Calculated properties

HSE06-D3(BJ)//r2SCAN+rVV10 gives the etch step (*O)3Si(NH2) + HF(g) + H2O(g) → (*O)2SiF(NH2) + *OH + H2O(g) (HF breaking the Si-O back bond, with H2O as the proton's relay) on α-cristobalite SiO2(101) with 4.9 single silanols per nm² (1.63 nm² cell) (remark: r2SCAN+rVV10 missed its lab check on barriers; a proton is already shared or passed in the adsorbed state; other bonds change too) an activation barrier (from the adsorbed state) of 1.45 eV.
RPBE//r2SCAN+rVV10 gives the etch step (*N)2(*NH)SiCl + HF(g) + HF(g) → (*N)2SiClF + *NH2 + HF(g) (HF breaking the Si-N back bond (to *NH), with a second HF as the proton's relay) on β-Si3N4(0001) with 6.0 Cl and 6.0 NH per nm² (1.50 nm² cell) (remark: r2SCAN+rVV10 missed its lab check on barriers; a higher saddle may lie on the way; the path runs on past a lower adduct) an activation barrier (from the adsorbed state) of 2.25 eV, a transition-state energy (relative to the separated reactants) of 2.13 eV, a reverse barrier (from an intermediate) of 1.07 eV and an overall barrier (largest rise from any state to a later one, desorption included) of 2.25 eV.
rev-vdW-DF2//r2SCAN+rVV10 gives the reaction Si-H* + AlMe2Cl → Si-Me* + AlHMeCl (ligand's swap with surface hydrogen) on Si(100)-(2×1):H (one H per dimer atom) (lateral cell size 1.18 nm²) (remark: not checked against measurements) an activation barrier (from the adsorbed state) of 1.04 eV, a transition-state energy (relative to the separated reactants) of 0.45 eV, a reverse barrier (from the adsorbed products) of 0.90 eV and an overall barrier (largest rise from any state to a later one, desorption included) of 1.04 eV.
r2SCAN+rVV10 gives the reaction SiH2(g) → SiH2* (addition to dangling bonds; one Si atom bonds to the bare site) at a bare Si atom on 3C-SiC(001)-2x1, H-covered except at the site (H on an adjacent Si, 1.52 nm² surface cell) (remark: this method missed its lab check on barriers; no saddle was found) an activation barrier (from the start of the path) of 0.00 eV.